Formula & System & Functional & Remark & Result \\
\hline
amorphous-phase Ga$_2$O$_3$ & Ga atom (bonded to 5 O; to 6 O without the defect; 3.62 Å from the defect) at an O vacancy (charge +2; the missing O was bonded to 3 Ga; nearest metals Ga at 1.7 Å, Ga at 2.0 Å, Ga at 2.8 Å, Ga at 3.3 Å and Ga at 3.3 Å) & r2SCAN & such values missed their lab check; a learned potential made the glass; includes a lasting rearrangement of the glass & ⁷¹Ga quadrupolar coupling constant C_Q -33.6 MHz; electric-field-gradient (EFG) asymmetry η 0.14 \\
clean Ta(110) & ordered monolayer of the sulfonic acid C4H10O3S (R-SO3H → RSO3* + ½ H2, R = butyl), molecules packed at 5.21 per nm², 2 to a cell & rev-vdW-DF2 & this kind of calculation missed its lab check; such tilts were far too large & mean θ$_{tilt}$ (tail axis to surface normal) 30.5 degrees \\
bilayer of GaSe-type Ga2SeTe (Se-Ga-Ga-Te from the bottom) on SnSe2 in AbC AbbA stacking & stacking written from the bottom layer up, anion sites capitalized, lattice mismatch fully accommodated by strain & rev-vdW-DF2 & not checked against measurements; rough, as the gap is nearly or fully closed & calculated bandgap 0.06 eV \\
O/Ru(0001) at θ = 1/4 ML, hcp hollow sites, (2×2) & band of the Ru-O stretch of O bonded to Ru and W (one mode per cell) at the reacting site after the step WF6 → WF5* + F*, cell covering 1.0 square nanometres & rev-vdW-DF2 & not checked against measurements; the product may have lower forms & IR intensity per cell with the field normal to the surface 3.0 km/mol \\
O interstitial near the amorphous La$_2$O$_3$/amorphous SiO$_2$ interface & within amorphous La$_2$O$_3$, 1.8 Å off interface 1, attached to 4 La in charge state q = +2, to 4 La in charge state q = -2 & r2SCAN & one site in one model; a metastable level in HSE06; the defect moves or rebonds away from this site; not converged with the cell's size; the same calculation in HSE06 missed its lab check & E$_t$ − E$_v$ (+1/0), a-La$_2$O$_3$ 0.22 eV \\
Ni(cyclo[CCHCHCHCH])(CH2CHCH2) adsorbed on Ni/Si-terminated NiSi(010) (axes b < a < c) & - & rev-vdW-DF2 & this method missed its lab check; an adsorbate's ring lies on the surface, and has nearly left its metal & formation energy w.r.t. Ni(s) + CH$_4$(g) + H$_2$(g) 6.94 eV \\
Si vacancy near the Si$_4$O$_5$N$_2$/Si(001) interface & 3.3 Å into the Si from interface 2, at a site bonded to 4 Si & r2SCAN & one site in one model; one charge is only metastable; includes a wider rearrangement of the stack; the carrier is trapped on other atoms nearby; its rebonding leaves an atom further out short of a bond; not converged with the cell's size; a broken-symmetry spin state; the same calculation in HSE06 missed its lab check & (0/-1) charge transition level above the Si VBM 0.85 eV; (0/-2) charge transition level above the Si VBM 0.89 eV; (-1/-2) charge transition level above the Si VBM 0.93 eV \\
elementary step Ru(CH3C(CH2)CH3)Cl3* → RuCl3* + CH3C(CH2)CH3* over Al–Ru-terminated RuAl(110) & - & optB88-vdW//rev-vdW-DF2 & this method puts whole depositions too far uphill & reaction energy at infinite separation of the adsorbed species 0.19 eV \\